Calculations on Na2TeBr6 (R-3, rhombohedral) with r2SCAN+rVV10 yield a nearest neighbours (Te–Br) of 2.73 Å and a nearest neighbours (Na–Br) of 2.93 Å.
With r2SCAN, we obtain for half-Heusler MnPtSb a nearest neighbours (Mn–Pt) of 2.69 Å and a nearest neighbours (Pt–Sb) of 2.69 Å.
Calculations on TaTeS (P21/m, monoclinic) with r2SCAN+rVV10 yield a nearest neighbours (Ta–S) of 2.41 Å and a nearest neighbours (Ta–Te) of 2.86 Å.
With r2SCAN+U, we obtain for Cr3(PO4)2 (P21/c, monoclinic) a nearest neighbours (P–O) of 1.51 Å and a nearest neighbours (Cr–O) of 2.05 Å.